Calculated properties

When CrAl7 (Fm-3m) is calculated with r2SCAN, the average screening-induced shift of the aluminum 2p3/2 level is 0.04 eV.
When A-site-ordered perovskite NdCu3Fe4O12 is calculated with r2SCAN+U+rVV10 (remark: 4f moments left out), the maximum atomic magnetic moment μ_max is 3.90 Bohr magnetons, the magnetisation μ0M is 0.00 T and the energy gain of the FM state over the most stable alternative spin configuration is -195 meV per magnetic atom.
When CuHg2AlTe4 (No. 31) is calculated with HSE06, the E_form is -0.39 eV per atom.
When MgSc2Se4 spinel is calculated with a thermal average over PBEsol's bands (fitted to HSE06's, with spin-orbit coupling), the hole conductivity effective mass (HSE06 bands) is 0.756 m_e.
When half-Heusler ScRhTe is calculated with phonons at Γ and the response to a field (r2SCAN), the zero-frequency dielectric constant ε(0) given to AMSET is 20.3 and the effective polar optical phonon energy is 29 meV.
When a (211)-oriented surface of AcAlO3 (No. 221) is calculated with r2SCAN, the VBM depth below vacuum is 6.17 eV.
When CaIn2O4 (No. 62) is calculated with HSE06, the cell volume per atom is 12.6 Å³ per atom.
We ran Boltzmann equation in PET-MAD, on a structure that the potential relaxed and DFT didn't on Sr6GaN5 (P63/mcm) (temperature: 300) and found that its proportion of lattice thermal conductivity due to interband phonon tunnelling at room temperature (Boltzmann transport, machine-learned interatomic potential) is 9.86 %, its relative contribution of four-phonon processes to the scattering of heat-carrying modes at room temperature, from the Boltzmann transport equation with a machine-learned potential is 9.4 %, its MLIP-BTE mean free path Λ50 at 50% thermal conductivity accumulation at room temperature is 24.3 nm, its 300 K lattice thermal conductivity (LTC) along a from the Peierls–Boltzmann equation using a machine-learned potential is 3.12 W/(m·K), its lattice contribution to the thermal conductivity along b at room temperature (Boltzmann transport, ML interatomic potential) is 3.12 W/(m·K) and its κL along c at room temperature (MLIP-BTE) is 3.44 W/(m·K).
When a (110)-oriented surface of C2F6 (No. 12) is calculated with r2SCAN+rVV10, the surface energy is 0.09 J m-2.
We ran HSE06+D3 on NO3Br (No. 19) and found that its cell volume per atom is 16.8 Å³ per atom.
When BaPtO3 (No. 186) is calculated with r2SCAN, the cell volume per atom is 15.7 Å³ per atom.
We ran r2SCAN on Sr2AlO4 (No. 139) and found that its E_form is -2.91 eV per atom.
We ran r2SCAN on wurtzite-stannite Cu2ZnSiS4 and found that its a-axis lattice thermal conductivity at room temperature (r2SCAN, phonon BTE) is 7.62 W/(m·K), its component of the lattice thermal conductivity tensor along b at room temperature (DFT-r2SCAN, BTE) is 6.52 W/(m·K), its c-axis lattice thermal conductivity at room temperature from the Boltzmann transport equation with r2SCAN is 8.58 W/(m·K), its phonon mean free path at 50% cumulative lattice thermal conductivity at room temperature (BTE, r2SCAN) is 199.1 nm, its isotopically pure average lattice thermal conductivity at room temperature (r2SCAN, BTE) is 7.63 W/(m·K) and its Γ_4ph/Γ_total of heat-carrying phonons (r2SCAN, 300 K) is 13.5 %.
When Ti4CN3 (No. 221) is calculated with isotropic Eliashberg theory in PBEsol, the isotropic Eliashberg Tc is 3.6 K.
When trirutile Fe2TeO6 is calculated with r2SCAN, the theoretical density is 5.75 g/cm^3, the decomposition energy (negative if stable) is -74 meV atom⁻¹ and the cohesive energy per atom is 4.61 eV per atom.
We ran DD-r2SCANH with spin-orbit coupling on ilmenite NaSbO3 and found that its bandgap difference (lowest direct − fundamental, DD-r2SCANH) is 0.15 eV.
We ran r2SCAN+rVV10 on a (20-21)-oriented surface of wurtzite LiI and found that its surface energy is 0.27 J m-2.
We ran Meep, on r2SCAN on FeTa3S6 (No. 182) (gap: HSE06, wavelength: 365, period: 100, width: 30, height: 150) and found that its wire-grid polarizer extinction ratio at 365 nm is 25.3 dB and its TM transmittance of the wire-grid polarizer at 365 nm is 67 %.
We ran r2SCAN+rVV10 on PbPo (No. 225) and found that its a-axis lattice thermal conductivity at room temperature (r2SCAN, phonon BTE) is 1.77 W/(m·K), its component of the lattice thermal conductivity tensor along b at room temperature (DFT-r2SCAN, BTE) is 1.77 W/(m·K), its c-axis lattice thermal conductivity at room temperature from the Boltzmann transport equation with r2SCAN is 1.77 W/(m·K), its phonon mean free path at 50% cumulative lattice thermal conductivity at room temperature (BTE, r2SCAN) is 5.5 nm, its isotopically pure average lattice thermal conductivity at room temperature (r2SCAN, BTE) is 1.77 W/(m·K) and its four-phonon scattering fraction for heat-carrying modes at room temperature from the Boltzmann transport equation with r2SCAN is 21.0 %.
We ran r2SCAN+U on Hg2NiTeO6 (No. 148) and found that its E_form is -0.91 eV per atom.
We ran r2SCAN on the (101) surface of DyV2Fe10 (Immm) and found that its surface energy is 2.27 J m-2.
When WSeS (No. 62) (temperature: 300, bands: hse06, carriers: holes, doping: 19) is calculated with strained cells' levels (r2SCAN, without spin-orbit coupling), the deformation potential E_def of the valence band is 4.2 eV.
When Zn2Al2S5 (No. 4) is calculated with a thermal average over PBEsol's bands (fitted to HSE06's), the electron conductivity mass m*c from the HSE06 band structure is 0.292 m_e.
When LiNdCl4 (I41/a) is calculated with HSE06 (remark: 4f levels left out), the theoretical band gap is 5.96 eV.